Relaxed structures from a DFT study of CH3CH2CH3 adsorbed on Co/Si-terminated CoSi2(110)

They can include metastable forms and reference structures, such as a clean host or a free molecule. Learned potentials proposed many of the starting structures, and made any amorphous part.

A slab (C3Co30H8Si60), relaxed in rev-vdW-DF2 with the first 54 atoms held:
101
Lattice="11.3475 0 0 -3.7825 10.6985 0 0 0 25" pbc="T T F"
Co 0 0 6
Si 6.935 0.446 6
Si 9.456 1.337 6
Co 5.043 1.783 6
Si 0.63 2.229 6
Si 3.152 3.12 6
Co -1.261 3.566 6
Si 5.674 4.012 6
Si 8.195 4.904 6
Co 3.783 5.349 6
Si -0.63 5.795 6
Si 1.891 6.687 6
Co -2.522 7.132 6
Si 4.413 7.578 6
Si 6.935 8.47 6
Co 2.522 8.915 6
Si -1.891 9.361 6
Si 0.63 10.253 6
Si 1.261 0.446 7.891
Co 8.195 0.892 7.891
Si 3.783 1.337 7.891
Si 6.304 2.229 7.891
Co 1.891 2.675 7.891
Si 8.826 3.12 7.891
Si 0 4.012 7.891
Co 6.935 4.458 7.891
Si 2.522 4.904 7.891
Si 5.043 5.795 7.891
Co 0.63 6.241 7.891
Si 7.565 6.687 7.891
Si -1.261 7.578 7.891
Co 5.674 8.024 7.891
Si 1.261 8.47 7.891
Si 3.782 9.361 7.891
Co -0.63 9.807 7.891
Si 6.304 10.253 7.891
Co 0 0 9.783
Si 6.935 0.446 9.783
Si 9.456 1.337 9.783
Co 5.043 1.783 9.783
Si 0.63 2.229 9.783
Si 3.152 3.12 9.783
Co -1.261 3.566 9.783
Si 5.674 4.012 9.783
Si 8.195 4.904 9.783
Co 3.783 5.349 9.783
Si -0.63 5.795 9.783
Si 1.891 6.687 9.783
Co -2.522 7.132 9.783
Si 4.413 7.578 9.783
Si 6.935 8.47 9.783
Co 2.522 8.915 9.783
Si -1.891 9.361 9.783
Si 0.63 10.253 9.783
Co 1.885 2.677 11.611
Co 0.631 6.235 11.611
Co -0.632 9.808 11.619
Si 1.256 0.447 11.695
Co 8.197 0.898 11.669
Si 3.783 1.343 11.696
Si 6.288 2.228 11.696
Si 8.848 3.132 11.713
Si -0.015 4.008 11.718
Co 6.939 4.456 11.652
Si 2.525 4.902 11.697
Si 5.034 5.782 11.692
Si 7.583 6.684 11.694
Si -1.262 7.575 11.695
Co 5.674 8.023 11.689
Si 1.261 8.465 11.692
Si 3.769 9.364 11.69
Si 6.316 10.26 11.691
Si 6.885 0.432 13.512
Si 9.495 1.342 13.509
Si 5.659 4.011 13.529
Si 8.198 4.911 13.522
Si 4.333 7.548 13.489
Si 7.014 8.492 13.493
Co 0.016 0.013 13.568
Co 5.025 1.789 13.568
Si 0.696 2.249 13.557
Si 3.086 3.091 13.564
Co -1.253 3.576 13.613
Co 3.77 5.329 13.565
Si -0.559 5.829 13.554
Si 1.835 6.659 13.572
Co -2.497 7.124 13.571
Co 2.499 8.912 13.558
Si -1.841 9.377 13.557
Si 0.579 10.243 13.553
H -1.236 3.627 15.606
H 0.902 3.003 16.742
C -1.165 3.706 16.732
H 0.729 4.773 16.696
H -1.668 5.822 16.767
H 8.267 4.744 16.874
H 9.773 2.747 17.09
C 0.301 3.847 17.113
C 9.315 4.869 17.186
H 0.414 3.887 18.208
H 9.334 4.959 18.283

A slab (C3Co30H8Si60), relaxed in rev-vdW-DF2 with the first 54 atoms held:
101
Lattice="11.3475 0 0 -3.7825 10.6985 0 0 0 25" pbc="T T F"
Co 0 0 6
Si 6.935 0.446 6
Si 9.456 1.337 6
Co 5.043 1.783 6
Si 0.63 2.229 6
Si 3.152 3.12 6
Co -1.261 3.566 6
Si 5.674 4.012 6
Si 8.195 4.904 6
Co 3.783 5.349 6
Si -0.63 5.795 6
Si 1.891 6.687 6
Co -2.522 7.132 6
Si 4.413 7.578 6
Si 6.935 8.47 6
Co 2.522 8.915 6
Si -1.891 9.361 6
Si 0.63 10.253 6
Si 1.261 0.446 7.891
Co 8.195 0.892 7.891
Si 3.783 1.337 7.891
Si 6.304 2.229 7.891
Co 1.891 2.675 7.891
Si 8.826 3.12 7.891
Si 0 4.012 7.891
Co 6.935 4.458 7.891
Si 2.522 4.904 7.891
Si 5.043 5.795 7.891
Co 0.63 6.241 7.891
Si 7.565 6.687 7.891
Si -1.261 7.578 7.891
Co 5.674 8.024 7.891
Si 1.261 8.47 7.891
Si 3.782 9.361 7.891
Co -0.63 9.807 7.891
Si 6.304 10.253 7.891
Co 0 0 9.783
Si 6.935 0.446 9.783
Si 9.456 1.337 9.783
Co 5.043 1.783 9.783
Si 0.63 2.229 9.783
Si 3.152 3.12 9.783
Co -1.261 3.566 9.783
Si 5.674 4.012 9.783
Si 8.195 4.904 9.783
Co 3.783 5.349 9.783
Si -0.63 5.795 9.783
Si 1.891 6.687 9.783
Co -2.522 7.132 9.783
Si 4.413 7.578 9.783
Si 6.935 8.47 9.783
Co 2.522 8.915 9.783
Si -1.891 9.361 9.783
Si 0.63 10.253 9.783
Co 1.89 2.669 11.61
Co 0.629 6.242 11.616
Co -0.634 9.808 11.61
Si 1.248 0.44 11.716
Co 8.201 0.889 11.665
Si 3.784 1.336 11.696
Si 6.294 2.218 11.691
Si 8.842 3.12 11.693
Si -0.001 4.01 11.695
Co 6.934 4.457 11.689
Si 2.522 4.899 11.693
Si 5.028 5.798 11.691
Si 7.577 6.694 11.692
Si -1.265 7.579 11.695
Co 5.676 8.028 11.664
Si 1.262 8.474 11.696
Si 3.768 9.357 11.695
Si 6.327 10.26 11.712
Si 6.897 0.436 13.516
Si 9.482 1.352 13.516
Si 5.593 3.983 13.49
Si 8.273 4.929 13.494
Si 4.371 7.566 13.516
Si 6.966 8.47 13.51
Co 0.013 0.003 13.612
Co 5.026 1.767 13.564
Si 0.696 2.26 13.553
Si 3.091 3.095 13.57
Co -1.237 3.564 13.569
Co 3.758 5.347 13.56
Si -0.578 5.816 13.558
Si 1.834 6.672 13.556
Co -2.507 7.148 13.569
Co 2.505 8.914 13.567
Si -1.818 9.38 13.554
Si 0.567 10.223 13.567
H -3.699 10.677 15.608
H 2.38 0.073 16.654
H 1.569 1.656 16.722
H -2.855 8.591 16.737
C -3.572 10.645 16.732
H 6.726 8.737 16.89
H 10.702 0.53 17.112
C 1.527 0.619 17.09
C 7.684 9.195 17.181
H 1.666 0.64 18.182
H 7.777 9.123 18.276

A slab (C3Co30H8Si60), relaxed in rev-vdW-DF2 with the first 54 atoms held:
101
Lattice="11.3475 0 0 -3.7825 10.6985 0 0 0 25" pbc="T T F"
Co 0 0 6
Si 6.935 0.446 6
Si 9.456 1.337 6
Co 5.043 1.783 6
Si 0.63 2.229 6
Si 3.152 3.12 6
Co -1.261 3.566 6
Si 5.674 4.012 6
Si 8.195 4.904 6
Co 3.783 5.349 6
Si -0.63 5.795 6
Si 1.891 6.687 6
Co -2.522 7.132 6
Si 4.413 7.578 6
Si 6.935 8.47 6
Co 2.522 8.915 6
Si -1.891 9.361 6
Si 0.63 10.253 6
Si 1.261 0.446 7.891
Co 8.195 0.892 7.891
Si 3.783 1.337 7.891
Si 6.304 2.229 7.891
Co 1.891 2.675 7.891
Si 8.826 3.12 7.891
Si 0 4.012 7.891
Co 6.935 4.458 7.891
Si 2.522 4.904 7.891
Si 5.043 5.795 7.891
Co 0.63 6.241 7.891
Si 7.565 6.687 7.891
Si -1.261 7.578 7.891
Co 5.674 8.024 7.891
Si 1.261 8.47 7.891
Si 3.782 9.361 7.891
Co -0.63 9.807 7.891
Si 6.304 10.253 7.891
Co 0 0 9.783
Si 6.935 0.446 9.783
Si 9.456 1.337 9.783
Co 5.043 1.783 9.783
Si 0.63 2.229 9.783
Si 3.152 3.12 9.783
Co -1.261 3.566 9.783
Si 5.674 4.012 9.783
Si 8.195 4.904 9.783
Co 3.783 5.349 9.783
Si -0.63 5.795 9.783
Si 1.891 6.687 9.783
Co -2.522 7.132 9.783
Si 4.413 7.578 9.783
Si 6.935 8.47 9.783
Co 2.522 8.915 9.783
Si -1.891 9.361 9.783
Si 0.63 10.253 9.783
Co 8.196 0.897 11.612
Co 6.938 4.456 11.61
Co 5.675 8.023 11.618
Si 1.244 0.446 11.693
Si 3.792 1.348 11.691
Si 6.301 2.23 11.697
Co 1.886 2.677 11.661
Si 8.839 3.126 11.717
Si -0.023 4.004 11.712
Si 2.536 4.907 11.695
Si 5.042 5.79 11.696
Co 0.629 6.236 11.662
Si 7.57 6.685 11.695
Si -1.273 7.57 11.692
Si 1.276 8.466 11.69
Si 3.782 9.365 11.693
Co -0.631 9.807 11.689
Si 6.305 10.255 11.695
Si 0.608 2.214 13.513
Si 3.182 3.127 13.52
Si -0.659 5.798 13.509
Si 1.929 6.697 13.518
Si -1.969 9.336 13.493
Si 0.71 10.281 13.49
Co 11.323 0.003 13.57
Si 6.992 0.47 13.57
Si 9.389 1.308 13.559
Co 5.058 1.8 13.564
Co 10.073 3.564 13.611
Si 5.736 4.042 13.566
Si 8.123 4.882 13.556
Co 3.798 5.349 13.567
Co 8.811 7.116 13.57
Si 4.465 7.59 13.553
Si 6.884 8.448 13.558
Co 2.544 8.916 13.56
H -1.255 3.615 15.601
H 0.481 5.122 16.646
H 0.995 3.42 16.671
C -1.169 3.708 16.724
H 9.276 5.685 16.781
H 8.103 4.354 16.923
H 9.973 2.687 17.088
C 0.253 4.129 17.066
C 9.115 4.681 17.207
H 0.387 4.189 18.158
H 9.147 4.775 18.303

A slab (C3Co30H8Si60), relaxed in rev-vdW-DF2 with the first 54 atoms held:
101
Lattice="11.3475 0 0 -3.7825 10.6985 0 0 0 25" pbc="T T F"
Co 0 0 6
Si 6.935 0.446 6
Si 9.456 1.337 6
Co 5.043 1.783 6
Si 0.63 2.229 6
Si 3.152 3.12 6
Co -1.261 3.566 6
Si 5.674 4.012 6
Si 8.195 4.904 6
Co 3.783 5.349 6
Si -0.63 5.795 6
Si 1.891 6.687 6
Co -2.522 7.132 6
Si 4.413 7.578 6
Si 6.935 8.47 6
Co 2.522 8.915 6
Si -1.891 9.361 6
Si 0.63 10.253 6
Si 1.261 0.446 7.891
Co 8.195 0.892 7.891
Si 3.783 1.337 7.891
Si 6.304 2.229 7.891
Co 1.891 2.675 7.891
Si 8.826 3.12 7.891
Si 0 4.012 7.891
Co 6.935 4.458 7.891
Si 2.522 4.904 7.891
Si 5.043 5.795 7.891
Co 0.63 6.241 7.891
Si 7.565 6.687 7.891
Si -1.261 7.578 7.891
Co 5.674 8.024 7.891
Si 1.261 8.47 7.891
Si 3.782 9.361 7.891
Co -0.63 9.807 7.891
Si 6.304 10.253 7.891
Co 0 0 9.783
Si 6.935 0.446 9.783
Si 9.456 1.337 9.783
Co 5.043 1.783 9.783
Si 0.63 2.229 9.783
Si 3.152 3.12 9.783
Co -1.261 3.566 9.783
Si 5.674 4.012 9.783
Si 8.195 4.904 9.783
Co 3.783 5.349 9.783
Si -0.63 5.795 9.783
Si 1.891 6.687 9.783
Co -2.522 7.132 9.783
Si 4.413 7.578 9.783
Si 6.935 8.47 9.783
Co 2.522 8.915 9.783
Si -1.891 9.361 9.783
Si 0.63 10.253 9.783
Co 1.897 2.672 11.611
Co 0.632 6.24 11.618
Co -0.631 9.812 11.61
Si 1.258 0.447 11.697
Co 8.191 0.893 11.653
Si 3.797 1.341 11.717
Si 6.282 2.217 11.713
Si 8.842 3.12 11.696
Si 0 4.006 11.696
Co 6.932 4.45 11.671
Si 2.526 4.902 11.695
Si 5.031 5.788 11.691
Si 7.578 6.683 11.69
Si -1.261 7.582 11.692
Co 5.673 8.025 11.689
Si 1.262 8.472 11.695
Si 3.764 9.363 11.694
Si 6.314 10.266 11.692
Si 6.929 0.437 13.521
Si 9.473 1.339 13.528
Si 5.631 4.004 13.51
Si 8.248 4.917 13.51
Si 4.334 7.555 13.494
Si 7.014 8.499 13.49
Co 0.013 0.019 13.565
Co 5.034 1.77 13.613
Si 0.698 2.258 13.565
Si 3.085 3.099 13.558
Co -1.242 3.56 13.568
Co 3.766 5.337 13.568
Si -0.577 5.805 13.554
Si 1.84 6.671 13.557
Co -2.499 7.136 13.558
Co 2.497 8.923 13.571
Si -1.835 9.388 13.57
Si 0.559 10.216 13.55
H 4.984 1.689 15.613
H 3.149 0.283 16.633
C 4.899 1.57 16.735
H 2.761 2.017 16.71
H 1.868 10.228 16.729
H 6.922 0.764 16.899
C 3.453 1.244 17.078
H 5.183 2.561 17.126
C 5.889 0.506 17.181
H 3.324 1.164 18.169
H 5.856 0.383 18.275

A slab (C3Co30H8Si60), relaxed in rev-vdW-DF2 with the first 54 atoms held:
101
Lattice="11.3475 0 0 -3.7825 10.6985 0 0 0 25" pbc="T T F"
Co 0 0 6
Si 6.935 0.446 6
Si 9.456 1.337 6
Co 5.043 1.783 6
Si 0.63 2.229 6
Si 3.152 3.12 6
Co -1.261 3.566 6
Si 5.674 4.012 6
Si 8.195 4.904 6
Co 3.783 5.349 6
Si -0.63 5.795 6
Si 1.891 6.687 6
Co -2.522 7.132 6
Si 4.413 7.578 6
Si 6.935 8.47 6
Co 2.522 8.915 6
Si -1.891 9.361 6
Si 0.63 10.253 6
Si 1.261 0.446 7.891
Co 8.195 0.892 7.891
Si 3.783 1.337 7.891
Si 6.304 2.229 7.891
Co 1.891 2.675 7.891
Si 8.826 3.12 7.891
Si 0 4.012 7.891
Co 6.935 4.458 7.891
Si 2.522 4.904 7.891
Si 5.043 5.795 7.891
Co 0.63 6.241 7.891
Si 7.565 6.687 7.891
Si -1.261 7.578 7.891
Co 5.674 8.024 7.891
Si 1.261 8.47 7.891
Si 3.782 9.361 7.891
Co -0.63 9.807 7.891
Si 6.304 10.253 7.891
Co 0 0 9.783
Si 6.935 0.446 9.783
Si 9.456 1.337 9.783
Co 5.043 1.783 9.783
Si 0.63 2.229 9.783
Si 3.152 3.12 9.783
Co -1.261 3.566 9.783
Si 5.674 4.012 9.783
Si 8.195 4.904 9.783
Co 3.783 5.349 9.783
Si -0.63 5.795 9.783
Si 1.891 6.687 9.783
Co -2.522 7.132 9.783
Si 4.413 7.578 9.783
Si 6.935 8.47 9.783
Co 2.522 8.915 9.783
Si -1.891 9.361 9.783
Si 0.63 10.253 9.783
Co 1.89 2.676 11.618
Co 0.626 6.242 11.61
Co -0.632 9.801 11.611
Si 1.259 0.444 11.695
Co 8.195 0.891 11.689
Si 3.782 1.333 11.693
Si 6.289 2.232 11.691
Si 8.838 3.128 11.692
Si -0.005 4.013 11.695
Co 6.936 4.462 11.661
Si 2.523 4.908 11.696
Si 5.029 5.791 11.695
Si 7.588 6.694 11.712
Si -1.274 7.572 11.717
Co 5.679 8.021 11.663
Si 1.263 8.468 11.696
Si 3.773 9.35 11.691
Si 6.321 10.252 11.693
Si 6.855 0.418 13.49
Si 9.533 1.363 13.494
Si 5.636 4.002 13.519
Si 8.221 4.901 13.509
Si 4.38 7.57 13.518
Si 6.958 8.483 13.517
Co 5.02 1.782 13.56
Si 0.681 2.25 13.558
Si 3.098 3.107 13.554
Co -1.247 3.583 13.57
Co 3.767 5.348 13.567
Si -0.557 5.814 13.556
Si 1.828 6.657 13.567
Co -2.509 7.133 13.612
Co 2.505 8.899 13.563
Si -1.827 9.391 13.553
Si 0.572 10.229 13.568
Co -3.76 10.696 13.57
H -2.467 7.09 15.609
H -1.527 5.042 16.737
C -2.344 7.057 16.733
H -0.183 7.287 16.664
H -1.068 8.829 16.739
H 8.046 5.1 16.876
H 8.119 7.598 17.11
C -1.062 7.789 17.1
C 8.978 5.603 17.175
H -0.928 7.81 18.193
H 9.066 5.531 18.271
